DFT results

Crystal, Case, Functional, Remark, "Ge 3d5/2 core-level binding energy (CLBE, from the surface's pre-adsorption vacuum level, aligned to one measured peak) [eV]", Ge 3d5/2 binding energy shift relative to the substrate peak [eV]
clean Ge(100)-p(2×2) surface with asymmetric dimers, "surface Ge atom (bonded to 3 Ge, and to N of the adsorbate; 0.5 Å below the adsorbate-free surface's top heavy atom; one of 2 alike) beside the adsorbed product of the step Zr(NMe2)4 → Zr(NMe2)3* + NMe2*, coverage 0.78 per nm²", PBEsol ΔSCF on r2SCAN+rVV10 geometries, "its lab check passed, but had no case like this; a 3p hole stands in for the 3d one; the product may have lower forms", 33.92, 0.10